DFT results

We ran r2SCAN+rVV10//rev-vdW-DF2 on the reaction AlHCl2* → AlCl2* + H* on Co(0001) (remark: this method puts whole depositions too far uphill; a bond is so stretched that an adsorbate may be little more than its pieces) and found that its energy change of the surface reaction, each species adsorbed on its own is -0.53 eV. When the reaction La-O + NH3 → La-NH2 + H-O of one molecule with one La-O bond in amorphous La2O3 (mean over 3 typical bonds) is calculated with r2SCAN on r2SCAN+rVV10 geometries (remark: the same calculation in r2SCAN+rVV10 missed its lab check on reaction energies; a learned potential made the glass; the search is unsure in glasses with a metal; at some sites the attacked bond doesn't fully break; at some sites it includes a lasting rearrangement of the glass), the reaction energy ΔE referenced to the isolated molecule and the bare glass, negative if favorable is 0.53 eV. When decomposition of adsorbed Al(CH$_{3}$CH(CH$_{2}$)CH$_{3}$)2 to Al(CH$_{3}$CH(CH$_{2}$)CH$_{3}$)* + CH$_{3}$CH(CH$_{2}$)CH$_{3}$* on the Al-terminated Ni$_{2}$Al$_{3}$(10$\bar{1}$1) slab is calculated with rev-vdW-DF2 (remark: this method puts whole depositions too far uphill), the energy change of the surface reaction, each species adsorbed on its own is -0.65 eV. When the etch step (*Ge)2(*GeH)Ge(OCH3) + HCl(g) → (*Ge)2GeCl(OCH3) + *GeH2 (HCl breaking the Ge-Ge dimer bond) on H-Ge(100) surface (2×1, 1 H on each dimer atom) (1.28 nm² supercell) is calculated with HSE06-D3(BJ)//r2SCAN+rVV10 with a ωB97M-V cluster correction (remark: not checked against measurements), the reaction energy from separated reactants to product is -0.74 eV. We ran optB88-vdW//rev-vdW-DF2 on the reaction SiCl3N(CH3)2* → SiCl2N(CH3)2* + Cl* on Si/Ti-terminated Ti5Si3(0001) (remark: not checked against measurements; the program warned about an electronic state) and found that its energy change of the surface reaction, each species adsorbed on its own is -3.90 eV. When H$_{2}$* → 2 H* on Si-terminated tetragonal WSi$_{2}$(112) with 9.6 N atoms per nm² preadsorbed (1.24 nm² surface supercell) is calculated with RPBE//rev-vdW-DF2 (remark: not checked against measurements; the surface itself rearranges; the layer rearranges into a lower form than its reference; the layer has a lower arrangement that the search missed; may include a further rebuilding of the surface), the energy change of the surface reaction, each species adsorbed on its own is -2.48 eV. We ran optB88-vdW//rev-vdW-DF2 on the reaction Ni(tmeda)(CH3)Cl* + H* → Ni(tmeda)Cl* + CH4* on Ni(111) (tmeda: tetramethylethylenediamine) (remark: this method puts whole depositions too far uphill) and found that its energy change of the surface reaction, each species adsorbed on its own is -0.96 eV. When the reaction Rh(Cp)* → Rh(cyclo[CCHCHCHCH])* + H* on Si-terminated MnP-type RhSi(011) (axes b < a < c) precovered with 15.2 Si per nm² (1.58 nm² surface supercell) is calculated with rev-vdW-DF2 (remark: this method puts whole depositions too far uphill; the surface itself rearranges; an adsorbed state may be short-lived), the energy change of the surface reaction, each species adsorbed on its own is -0.66 eV. When CH$_{2}$NH* → CHNH* + H*, Al/Cu-terminated θ-CuAl$_{2}$(101) is calculated with r2SCAN+rVV10//rev-vdW-DF2 (remark: not checked against measurements), the energy change of the surface reaction, each species adsorbed on its own is 0.26 eV. We ran rev-vdW-DF2 on CHCCHC(ads) → CCHCC(ads) + H(ads) on HfSi(210) (Si termination, b < c < a setting) (remark: not checked against measurements) and found that its energy change of the surface reaction, each species adsorbed on its own is 0.54 eV. When the reaction Se-Se + CH3OH → Se-OCH3 + H-Se of one molecule with one Se-Se bond in GeSe$_{2}$ with an amorphous structure (at one typical 2.35 Å bond, attacked Se bonded to 1 Se and 1 Ge, leaving Se bonded to 1 Se and 1 Ge at 100° to the bond) is calculated with r2SCAN on r2SCAN+rVV10 geometries (remark: the same calculation in r2SCAN+rVV10 missed its lab check on reaction energies; a learned potential made the glass), the reaction energy ΔE referenced to the isolated molecule and the bare glass, negative if favorable is 1.46 eV. We ran PBE0-D3(BJ) on r2SCAN+rVV10 geometries on the reaction La-O + HCl → La-Cl + H-O of one molecule with one La-O bond in La$_{2}$Si$_{2}$O$_{7}$ with an amorphous structure (one representative bond of length 2.51 Å between the attacked La (bound to 7 O) and the departing O (bound to 1 Si and 2 La, at 97° and 136° to the bond)) (remark: the same calculation in r2SCAN+rVV10 missed its lab check on reaction energies; a learned potential made the glass; other bonds change too; the search is unsure in glasses with a metal; the molecule falls apart with no barrier; the attacked bond doesn't fully break; includes a lasting rearrangement of the glass) and found that its reaction energy ΔE referenced to the isolated molecule and the bare glass, negative if favorable is 0.02 eV. When the ligand transfer F* + Zn(C2H5)2 → C2H5* + ZnF(C2H5), which hands C2H5 to a top Al atom (originally bonded to 4 F and 2 O) on amorphous-state AlOF (surface unit cell of 1.39 nm²) is calculated with RPBE//r2SCAN+rVV10 (remark: not checked against measurements; one site of one small amorphous model; the ligand ends on another atom; the starting site has a lower form), the ΔE (separated reactants → separated products) is 1.33 eV and the energy change on desorption of the gaseous product is -0.30 eV. When cyclo[C(CH$_{2}$O)CHCHCHCH]_ad + O_ad → cyclo[C(CHO)CHCHCHCH]_ad + OH_ad on the (100) surface of Ir is calculated with optB88-vdW//rev-vdW-DF2 (remark: not checked against measurements), the energy change of the surface reaction, each species adsorbed on its own is -0.03 eV. We ran r2SCAN+rVV10//rev-vdW-DF2 on the reaction SiH$_{2}$I$_{2}$* → SiHI$_{2}$* + H* on Si-terminated Mo$_{3}$Si(110) precovered with 3.7 N(CH$_{3}$)$_{2}$ per nm² (1.35 nm² surface supercell) (remark: not checked against measurements; the layer rearranges into a higher form than its reference, and a lower one may exist; the search may have missed a lower arrangement of the layer) and found that its energy change of the surface reaction, each species adsorbed on its own is 0.01 eV. When the reaction MoH2Cp2* + H* → MoH2(Cp)* + CpH* on Si-terminated Mo5Si3(110) is calculated with optB88-vdW//rev-vdW-DF2 (remark: this method puts whole depositions too far uphill), the energy change of the surface reaction, each species adsorbed on its own is -1.65 eV. When the reaction Pt(Cp)* → Pt(cyclo[CCHCHCHCH])* + H* on Pt(111) is calculated with r2SCAN+rVV10//rev-vdW-DF2 (remark: this method puts whole depositions too far uphill; an adsorbate's ring lies on the surface, and has nearly left its metal), the energy change of the surface reaction, each species adsorbed on its own is -0.05 eV. We ran HSE06-D3(BJ)//r2SCAN+rVV10 on the etch step (*Ge)GeCl3 + *Si-Cl → *Ge-*Si + GeCl4(g), where the two that stay were already bonded before the step (GeCl4 leaving, with a neighbour's Cl; once the site has reacted with 2 HCl) on Cl-terminated Si$_{0.5}$Ge$_{0.5}$(100)-(2×1) with one Cl per dimer atom (Ge site with initial bond lengths Ge–Cl 2.15, 2.15, 2.16 Å and Ge–Ge 2.49 Å, 2.49 Å bond cleaved, 1.22 nm² cell) (remark: not checked against measurements; includes the strain of a crowded layer; one random arrangement of the alloy) and found that its reaction energy (to the separated products, at the best site found) is 1.93 eV. We ran r2SCAN+rVV10//rev-vdW-DF2 on CHCHCCCHCHCC(ads) → CCHCCCHCHCC(ads) + H(ads) on the Rh(100) surface (remark: not checked against measurements) and found that its energy change of the surface reaction, each species adsorbed on its own is 0.02 eV. We ran HSE06-D3(BJ)//r2SCAN+rVV10 with a ωB97M-V cluster correction on the etch step Br(g) → Br (on its neighbour Si), with the surface's Si-Si parted (the first reaction of Br• near the Si-Si chain bond of (*Si)(*SiF)2SiF) on mono-F-terminated Si(110), one F per top-layer Si (surface unit cell of 1.25 nm²) (remark: not checked against measurements; without the halogen atom's spin-orbit coupling) and found that its reaction energy from the separated reactants to the product is -1.08 eV. We ran r2SCAN+rVV10//rev-vdW-DF2 on the reaction Si$_{3}$H$_{8}$* → SiH$_{3}$SiH$_{2}$* + SiH$_{3}$* on Si-terminated TaSi$_{2}$(10$\bar{1}$2) whose surface already holds 3.9 N(CH$_{3}$)$_{2}$ per nm² (1.53 nm² surface supercell) (remark: not checked against measurements; an adsorbed state may be short-lived; it may split as it lands; the surface itself rearranges; the layer rearranges into a higher form than its reference, and a lower one may exist) and found that its energy change of the surface reaction, each species adsorbed on its own is -1.24 eV. We ran RPBE//r2SCAN+rVV10 on the reaction Cl* + H* → HCl(g) (recombinative desorption) at two bonded surface atoms (Al-Cl and N-H) on otherwise uncovered AlN(11$\bar{2}$0) (1.07 nm² surface cell) (remark: not checked against measurements) and found that its reaction energy ΔE with the products at infinite separation is 2.03 eV. When the reaction CH3* + H* → CH4(g) (recombinative desorption) at two bonded surface atoms (In-CH3 and Sb-H) on otherwise unpassivated InSb(110) surface (surface cell area 1.80 nm²) is calculated with r2SCAN+rVV10 (remark: not checked against measurements), the reaction energy with products at infinite separation is -0.70 eV, the ΔE(ads. products), pre-desorption reaction energy is -0.89 eV and the ΔE$_{des}$ of the gaseous product is 0.19 eV. When the etch step *TiF2 + *O + HF(g) + H2O(g) → *TiF2-F + *O-H + H2O(g) (HF splitting its H-F bond over TiF2 and O, with H2O as the proton's relay) on fluorinated (110) surface of rutile TiO$_{2}$ carrying 5.2 F/nm² in terminal positions and 5.2 F/nm² in bridging positions (site with one Ti having initial d(Ti–O) = 1.86, 1.90, 1.90, 2.02 Å and d(Ti–F) = 1.97, 1.97 Å, cell area 1.15 nm²) is calculated with ωB97M-V//r2SCAN+rVV10 (remark: not checked against measurements; sensitive to the slab's thickness; the product is barely a minimum; the surface is metastable, as it has a lower form), the ΔE$_{rxn}$ (separated reactants → adsorbed products, before desorption) is -0.03 eV.